First-principles data

crystal; symmetry; case; functional; result
orthorhombic Ti₃Cu₄Al; Pmm2, No. 25; Al-site Ge, 1 out of 4; optB88-vdW; electronic density of states near the Fermi level (within about 0.4 eV) 0.639 states/eV per atom
orthorhombic Zr₄V₈W₄C₅N₃; Fmm2, No. 42; -; DFT-r2SCAN; "electronic density of states near the Fermi level (within about 0.4 eV) 0.438 states/eV per atom; ΔH_mix relative to ZrV₂WN₂ (Pmma) and ZrV₂WC₂ (Pmma) 18.80 meV atom⁻¹"
tetragonal Nb₃WCo₂; P4/mmm, No. 123; -; HSEsol; "electronic density of states near the Fermi level (within about 0.4 eV) 0.448 states/eV per atom; near-EF spin polarization 30.60 %; maximum local spin moment 1.897 μB"
CaScS2; R-3m; neutral Ca vacancy, 28-atom cell; DFT-PBEsol; electronic density of states near the Fermi level (within about 0.4 eV) 0.369 states/eV per atom